Computed values

Si(100)-(2×1), with one H on each dimer atom, band of the antisymmetric C-H stretch of CH3 bonded to C (6 modes per cell) at the reacting site after the step Si-H* + Hf(NEtMe)4 → Si-Hf(NEtMe)3* + HNEtMe, 1.2 nm² cell | rev-vdW-DF2 (remark: not checked against measurements; the product may have lower forms) | IR intensity per cell from the dynamic dipole normal to the surface: 27 km/mol
AlN(10-10) with all Al on-top sites singly occupied by NH2 and all N on-top sites by H, band of the Al-N stretch of NH bonded to Al and Hf (mixed with the Hf-N stretch of NH bonded to Al and Hf; wag of NH2 bonded to Al and Hf; one mode per cell) at the reacting site after the step N-H* + HfCl4 → N-HfCl3* + HCl, 0.9 nm² supercell | rev-vdW-DF2 (remark: not checked against measurements; the product may have lower forms) | IR intensity per cell from the dynamic dipole normal to the surface: 40 km/mol
amorphous SiO2 slab bearing 4.1 OH per square nanometer of surface, band of the O-H stretch of hydrogen-bonded OH bonded to Si (the highest in wavenumber of 3 such; one mode per cell) at the reacting site after the step O-H* + SiMe3(NMe2) → O-SiMe2(NMe2)* + CH4, 1.5 nm² supercell | DFT (PBEsol) (remark: not checked against measurements; one small patch, and a learned potential made the glass; the product may have lower forms) | IR intensity per cell from the dynamic dipole normal to the surface: 13 km/mol
β-Si3N4(0001) with 6.0 NH2 and 6.0 NH per nm², band of the C-H stretch of CH3 bonded to N (the lower in wavenumber of 2 such; 2 modes per cell) at the reacting site after the step N-H* + SiMe3(NMe2) → N-SiMe2(NMe2)* + CH4, 1.5 nm² cell | DFT (PBEsol) (remark: not checked against measurements; the product may have lower forms; rough, from few k-points) | in-plane infrared intensity Ix + Iy per cell: 73 km/mol
adsorbate-free Ru(0001), band of the skeletal bend at Mo bonded to five F and three Ru (mixed with the skeletal bend at Ru bonded to F and 9 Ru; Ru-F stretch of F bonded to Mo and Ru; 5 modes per cell) at the reacting site after the step MoF6 → MoF5* + F*, 1.0 nm² supercell | DFT (PBEsol) (remark: not checked against measurements; the product may have lower forms) | IR intensity per cell from the dynamic dipole normal to the surface: 11 km/mol
hydroxylated tetragonal SrTiO3(001), SrO-ended, with 3.3 OH that bridge two Sr and 3.3 lattice OH per nm², band of the skeletal bend at OH bonded to two Sr and Ti (mixed with the skeletal bend at OH bonded to two Sr; 3 modes per cell), 1.2 nm² supercell | DFT (PBEsol) (remark: not checked against measurements; the real surface's full reconstruction is left out; less sure, as it couples to atoms that were held) | IR intensity per cell from the dynamic dipole normal to the surface: 3.5 km/mol
hydroxylated α-Al2O3(0001), with 15.3 bridging OH per nm², band of the Al-O stretch of OH bonded to two Al and Hf (mixed with the motion of the slab's own bonds; bend of OH bonded to two Al; the lower in wavenumber of 2 such; one mode per cell) at the reacting site after the step O-H* + O-HfCl3* → (O)2HfCl2* + HCl (earlier: HfCl4 binds at O-H and loses Cl as HCl), 1.4 nm² cell | r2SCAN+rVV10 (remark: not checked against measurements; the product may have lower forms; less sure, as it couples to atoms that were held) | IR intensity per cell from the dynamic dipole normal to the surface: 28 km/mol
TiN(111), with a full layer of NH in the places of the next N, band of the bend of NH bonded to three Ti (the highest in wavenumber of 3 such; 3 modes per cell), 0.9 nm² cell | DFT (PBEsol) (remark: not checked against measurements; an idealized termination) | IR intensity per cell from the dynamic dipole normal to the surface: 0.0 km/mol
hydroxylated monoclinic HfO2(-111) slab carrying 2.3 bridging and 2.3 terminal OH groups per square nanometer, band of the bend of OH bonded to Hf (the higher in wavenumber of 2 such; one mode per cell) at the reacting site after the step O-H* + HfI4 → O-HfI3* + HI, 1.3 nm² supercell | rev-vdW-DF2 (remark: not checked against measurements; the product may have lower forms) | IR intensity per cell from the dynamic dipole normal to the surface: 0.8 km/mol
adsorbate-free Mo(110), band of the rock of CH3 bonded to C (mixed with the twist of CH2 bonded to C and S; the higher in wavenumber of 2 such; one mode per cell) at the reacting site after the step EtSH → SEt* + H* (EtSH dissociates at a bond to H), 1.1 nm² supercell | DFT (PBEsol) (remark: not checked against measurements; the product may have lower forms) | IR intensity per cell from the dynamic dipole normal to the surface: 0.0 km/mol
dimerized Ge(100)-(2×1) slab with one Ge–OH and one Ge–H bond per dimer (all Ge–OH on the same side of the row), band of the torsion of OH bonded to Ge (one mode per cell) at the reacting site after the step O-H* + Hf(NMe2)4 → O-Hf(NMe2)3* + HNMe2, 1.3 nm² supercell | DFT (PBEsol) (remark: not checked against measurements; the product may have lower forms) | IR intensity per cell from the dynamic dipole normal to the surface: 0.1 km/mol
otherwise H-covered 3C-SiC(001)-2×1, band of the bend of CH bonded to C and Si (the higher in wavenumber of 2 such; one mode per cell) at the reacting site after the step C2H2(g) → C2H2* (at the two atoms of one dimer (bare Si and bare Si)), 1.5 nm² supercell | DFT (PBEsol) (remark: not checked against measurements; the product may have lower forms) | IR intensity per cell from the dynamic dipole normal to the surface: 0.0 km/mol